DFT results

Q: What does HSE06 ΔSCF on r2SCAN geometries give for a Zn atom (neighbours O at 1.90, 1.98 and 1.98 Å; H at 1.76 Å; nearest metal Zn at 2.99 Å; 1.76 Å from the defect) at an O vacancy holding one H (charge -1; as H on metal; the missing O was bonded to 2 In and 2 Zn; nearest metals Zn at 1.9 Å, In at 1.9 Å, Zn at 2.3 Å, In at 2.6 Å and Zn at 3.7 Å) in amorphous 2:1:3 indium-gallium-zinc oxide (remark: not checked against measurements; a learned potential made the glass; it may ionize in a larger cell; metals trap two of the electrons, and in HSE06 such forms are almost never as stable as charge +1; without the cell's charged background, about 0.2 eV higher per unit of positive charge)?
A: The Zn 2p core-level shift (CLS) from the mean Zn binding energy in the pristine film is 0.49 eV.

Task: estimate the LAK ΔSCF on r2SCAN geometries result for a Zn atom (neighbours O at 1.93, 1.96, 1.97 and 2.01 Å; nearest metal Zn at 2.73 Å) in amorphous 5:1:6 indium-gallium-zinc oxide (non-defective cell, melt-quench realization 1) (remark: not checked against measurements; a learned potential made the glass).
Answer: Zn 2p core-level shift (CLS) from the mean Zn binding energy in the pristine film -0.18 eV

Q: What does LAK ΔSCF on r2SCAN geometries give for a Zn atom (neighbours O at 1.91, 1.96, 1.99 and 2.03 Å; nearest metal Zn at 2.91 Å) in a-InGaZnO4 cooled at a rate of 270 × 10¹² K/s (non-defective cell, melt-quench realization 2) (remark: not checked against measurements; a learned potential made the glass)?
A: The Zn 2p core-level shift (CLS) from the mean Zn binding energy in the pristine film is 0.00 eV.

Q: What does LAK ΔSCF on r2SCAN geometries give for a Zn atom (with a share of the trapped electrons; neighbours O at 1.95, 1.99 and 2.02 Å; nearest metal Zn at 2.44 Å; 3.89 Å from the defect) at an O vacancy holding one H (charge -1; as H on metal; the missing O was bonded to 4 Zn; nearest metals Zn at 1.8 Å, Zn at 1.9 Å, Zn at 2.1 Å, Zn at 2.7 Å and Zn at 3.1 Å) in amorphous InZnO_x (In/Zn = 1/5) (remark: not checked against measurements; a learned potential made the glass; it may ionize in a larger cell; metals trap two of the electrons, and in HSE06 such forms are almost never as stable as charge +1; without the cell's charged background, about 0.2 eV higher per unit of positive charge)?
A: The Zn 2p core-level shift (CLS) from the mean Zn binding energy in the pristine film is -0.12 eV.

Q: What does r2SCAN ΔSCF on HSE06 geometries give for a Zn atom (bonded to 1 N at 1.93 Å and 3 O at 1.99 to 2.18 Å; bonded to the added N; 2.1 Å into the amorphous InGaZnO4 from the interface) at N on O's site with added H (charge 0; 0.6 Å into the amorphous InGaZnO4 from the interface) in a stack of a-SiO2/a-InGaZnO4 stack (model 2) (remark: atoms' shifts narrowly missed their lab check; one small model of the interface)?
A: The core-level shift (CLS) of Zn 2p from its mean binding energy inside the pristine (defect-free) amorphous InGaZnO4 is 0.50 eV.

Task: estimate the HSE06 ΔSCF on r2SCAN geometries result for the Zn_Si–Li_i center in Si (charge -1, atom: Zn with 4 Si at 2.30 to 2.40 Å and 1 Li at 2.33 Å, part of the defect) (remark: such values missed their lab check, which had only other elements; one k-point can split like atoms by about 0.3 eV).
Answer: Zn 2p binding energy minus that of zinc substituting for silicon in charge state -2 0.60 eV

Q: What does HSE06 ΔSCF on r2SCAN geometries give for a Zn atom (neighbours O at 1.93, 2.12 and 2.18 Å; H at 1.56 Å; nearest metal Ga at 3.01 Å; 1.56 Å from the defect) at interstitial H (charge -1; as H on metal; nearest metals Zn at 1.6 Å, Ga at 2.6 Å, Ga at 2.7 Å, Ga at 3.1 Å and Ga at 3.1 Å) in amorphous 2:3:1 indium-gallium-zinc oxide (remark: not checked against measurements; a learned potential made the glass; usually not the lowest form at this charge; without the cell's charged background, about 0.2 eV higher per unit of positive charge)?
A: The Zn 2p core-level shift (CLS) from the mean Zn binding energy in the pristine film is 0.12 eV.

Task: estimate the HSE06 ΔSCF on r2SCAN geometries result for a Zn atom (neighbours O at 2.02, 2.08, 2.19 and 2.40 Å; H at 1.58 Å; nearest metal Zn at 2.81 Å; 1.58 Å from the defect) at interstitial H (charge -1; as H on metal; nearest metals Zn at 1.6 Å, Ga at 2.2 Å, Zn at 2.7 Å, Ga at 2.9 Å and In at 3.0 Å) in amorphous 1:3:2 indium-gallium-zinc oxide (remark: not checked against measurements; a learned potential made the glass; usually not the lowest form at this charge; without the cell's charged background, about 0.2 eV higher per unit of positive charge).
Answer: Zn 2p core-level shift (CLS) from the mean Zn binding energy in the pristine film -0.33 eV

Q: What does r2SCAN ΔSCF give for a Zn atom (neighbours O at 1.92, 1.96, 2.03 and 2.28 Å; nearest metal Ga at 2.90 Å) in amorphous 1:4:1 indium-gallium-zinc oxide (non-defective cell, melt-quench realization 1) (remark: not checked against measurements; a learned potential made the glass)?
A: The Zn 2p core-level shift (CLS) from the mean Zn binding energy in the pristine film is 0.45 eV.

Task: estimate the HSE06 ΔSCF result for a Zn atom (bonded to 4 O at 1.91 to 2.10 Å; 1.8 Å into the amorphous InGaZnO4 from the interface) in a stack of all-amorphous Al2O3-on-InGaZnO4 stack (remark: atoms' shifts narrowly missed their lab check; one small model of the interface).
Answer: EB − ⟨EB⟩ for Zn 2p (average taken inside the amorphous InGaZnO4) 0.26 eV

Task: estimate the r2SCAN ΔSCF result for a Zn atom (with a share of the trapped electrons; neighbours O at 1.89, 1.98 and 2.27 Å; nearest metal Ga at 2.33 Å; 1.76 Å from the defect) at an O vacancy holding one H (charge -1; as H on metal; the missing O was bonded to 2 In and 1 Zn; nearest metals Ga at 1.1 Å, Zn at 1.8 Å, Zn at 2.0 Å, In at 3.3 Å and Zn at 3.4 Å) in amorphous 3:1:1 indium-gallium-zinc oxide (remark: not checked against measurements; a learned potential made the glass; it may ionize in a larger cell; metals trap two of the electrons, and in HSE06 such forms are almost never as stable as charge +1; without the cell's charged background, about 0.2 eV higher per unit of positive charge).
Answer: Zn 2p core-level shift (CLS) from the mean Zn binding energy in the pristine film -0.07 eV

Task: estimate the LAK ΔSCF on r2SCAN geometries result for a Zn atom (with a share of the trapped electrons; neighbours O at 1.95, 1.98 and 2.11 Å; nearest metal Ga at 2.38 Å; 1.71 Å from the defect) at an O vacancy (charge 0; the missing O was bonded to 2 In, 1 Ga and 1 Zn; nearest metals Ga at 1.7 Å, Zn at 1.7 Å, In at 2.5 Å, In at 3.0 Å and Ga at 3.5 Å) in amorphous 5:1:3 indium-gallium-zinc oxide (remark: not checked against measurements; a learned potential made the glass).
Answer: Zn 2p core-level shift (CLS) from the mean Zn binding energy in the pristine film -0.21 eV

Task: estimate the LAK ΔSCF on r2SCAN geometries result for a Zn atom (neighbours O at 1.91, 1.92, 2.02 and 2.02 Å; nearest metal In at 2.88 Å) in amorphous In-Ga-Zn oxide (In:Ga:Zn = 4:2:3) (defect-free, quenched sample 1) (remark: not checked against measurements; a learned potential made the glass).
Answer: Zn 2p core-level shift (CLS) from the mean Zn binding energy in the pristine film 0.16 eV

Q: What does HSE06 ΔSCF give for a Zn atom (bonded to 4 O at 1.92 to 2.07 Å; 0.8 Å into the amorphous In3GaZn2O8 from the interface) in a stack of amorphous Al2O3 on amorphous In3GaZn2O8 (remark: atoms' shifts narrowly missed their lab check; one small model of the interface)?
A: The EB − ⟨EB⟩ for Zn 2p (average taken inside the amorphous In3GaZn2O8) is 0.33 eV.

Q: What does r2SCAN ΔSCF give for a Zn atom (with a share of the trapped electrons; neighbours O at 1.95 and 1.96 Å; nearest metal In at 2.72 Å; 1.53 Å from the defect) at an O vacancy holding one H (charge -1; as H on metal; the missing O was bonded to 1 In and 3 Zn; nearest metals Zn at 1.5 Å, Zn at 2.0 Å, Zn at 2.1 Å, In at 2.1 Å and In at 3.5 Å) in amorphous InZnO_x (In/Zn = 1/3) (remark: not checked against measurements; a learned potential made the glass; it may ionize in a larger cell; metals trap two of the electrons, and in HSE06 such forms are almost never as stable as charge +1; without the cell's charged background, about 0.2 eV higher per unit of positive charge)?
A: The Zn 2p core-level shift (CLS) from the mean Zn binding energy in the pristine film is 0.26 eV.

Q: What does LAK ΔSCF on r2SCAN geometries give for a Zn atom (neighbours O at 1.93, 1.94, 1.95 and 1.99 Å; nearest metal Zn at 2.73 Å) in amorphous 2:1:1 indium-gallium-zinc oxide (non-defective cell, melt-quench realization 1) (remark: not checked against measurements; a learned potential made the glass)?
A: The Zn 2p core-level shift (CLS) from the mean Zn binding energy in the pristine film is -0.37 eV.

Task: estimate the LAK ΔSCF on r2SCAN geometries result for a Zn atom (neighbours O at 1.95, 1.97, 1.98 and 2.00 Å; nearest metal Zn at 2.64 Å) in amorphous 1:1:2 indium-gallium-zinc oxide (non-defective cell, melt-quench realization 6) (remark: not checked against measurements; a learned potential made the glass).
Answer: Zn 2p core-level shift (CLS) from the mean Zn binding energy in the pristine film -0.29 eV

Task: estimate the LAK ΔSCF on r2SCAN geometries result for a Zn atom (neighbours O at 1.92, 1.96 and 1.97 Å; H at 1.72 Å; nearest metal In at 3.05 Å; 1.72 Å from the defect) at interstitial H (charge -1; as H on metal; nearest metals Zn at 1.7 Å, In at 1.8 Å, Zn at 3.0 Å, In at 3.2 Å and In at 3.3 Å) in amorphous InZnO_x (In/Zn = 2/1) (remark: not checked against measurements; a learned potential made the glass; usually not the lowest form at this charge; without the cell's charged background, about 0.2 eV higher per unit of positive charge).
Answer: Zn 2p core-level shift (CLS) from the mean Zn binding energy in the pristine film 0.15 eV

Task: estimate the r2SCAN ΔSCF result for a Zn atom (neighbours O at 1.96, 1.97 and 1.99 Å; H at 1.70 Å; nearest metal Ga at 2.98 Å; 1.7 Å from the defect) at an O vacancy holding two H (charge +2; as one H on metal and a hydroxyl; the missing O was bonded to 1 In, 1 Ga and 2 Zn; nearest metals Zn at 1.7 Å, Ga at 2.0 Å, Zn at 2.1 Å, In at 3.0 Å and Ga at 3.4 Å) in amorphous 3:1:2 indium-gallium-zinc oxide (remark: not checked against measurements; a learned potential made the glass; includes a lasting rearrangement of the glass; without the cell's charged background, about 0.2 eV higher per unit of positive charge).
Answer: Zn 2p core-level shift (CLS) from the mean Zn binding energy in the pristine film 0.59 eV

Task: estimate the r2SCAN ΔSCF on HSE06 geometries result for a Zn atom (bonded to 4 O at 1.87 to 2.11 Å; 4.0 Å from the defect's centre; 1.3 Å into the amorphous HfO2 from the interface) at an O vacancy with added F (charge +1; 0.8 Å into the amorphous InGaZnO4 from the interface) in a stack of all-amorphous HfO2-on-InGaZnO4 stack (remark: atoms' shifts narrowly missed their lab check; one small model of the interface; includes a wider rearrangement of the stack; atoms move off their sites).
Answer: Zn 2p core-level shift (CLS) referenced to the same atom in the defect-free cell 0.23 eV

Task: estimate the r2SCAN ΔSCF result for a Zn atom (neighbours O at 1.91, 1.96, 2.02 and 2.08 Å; nearest metal In at 3.06 Å; 2.66 Å from the defect) at interstitial H (charge +1; as a hydroxyl; nearest metals In at 2.5 Å, In at 2.7 Å, Zn at 2.7 Å, In at 2.9 Å and In at 3.1 Å) in amorphous 10:1:1 indium-gallium-zinc oxide (remark: not checked against measurements; a learned potential made the glass; without the cell's charged background, about 0.2 eV higher per unit of positive charge).
Answer: Zn 2p core-level shift (CLS) from the mean Zn binding energy in the pristine film 0.50 eV

Task: estimate the HSE06 ΔSCF result for a Zn atom (bonded to 4 O at 1.89 to 2.19 Å; 2.9 Å from the defect's centre; 0.4 Å into the amorphous InGa3Zn2O8 from the interface) at an O vacancy with added 2 H (charge +4; 1.1 Å into the amorphous Al2O3 from the interface) in a stack of amorphous Al2O3 on amorphous InGa3Zn2O8 (remark: atoms' shifts narrowly missed their lab check; one small model of the interface; includes a wider rearrangement of the stack; atoms move off their sites; the passivant doesn't stay bonded at the defect).
Answer: Zn 2p core-level shift (CLS) referenced to the same atom in the defect-free cell 1.44 eV

Task: estimate the LAK ΔSCF on r2SCAN geometries result for a Zn atom (neighbours O at 1.92, 1.97 and 1.99 Å; H at 1.79 Å; nearest metal Zn at 2.88 Å; 1.79 Å from the defect) at an O vacancy holding one H (charge +1; as H on metal; the missing O was bonded to 1 In and 2 Zn; nearest metals Zn at 1.9 Å, In at 2.1 Å, Zn at 2.4 Å, Zn at 3.0 Å and Zn at 3.0 Å) in amorphous 1:3:6 indium-gallium-zinc oxide (remark: not checked against measurements; a learned potential made the glass; without the cell's charged background, about 0.2 eV higher per unit of positive charge).
Answer: Zn 2p core-level shift (CLS) from the mean Zn binding energy in the pristine film 0.50 eV

Q: What does LAK ΔSCF on r2SCAN geometries give for a Zn atom (neighbours O at 1.94, 1.95 and 1.96 Å; H at 1.69 Å; nearest metal In at 2.90 Å; 1.69 Å from the defect) at an O vacancy holding one H (charge +1; as H on metal; the missing O was bonded to 3 In and 1 Zn; nearest metals Zn at 1.8 Å, In at 2.2 Å, In at 2.4 Å, In at 2.6 Å and In at 3.2 Å) in amorphous 2:1:2 indium-gallium-zinc oxide (remark: not checked against measurements; a learned potential made the glass; without the cell's charged background, about 0.2 eV higher per unit of positive charge)?
A: The Zn 2p core-level shift (CLS) from the mean Zn binding energy in the pristine film is 0.02 eV.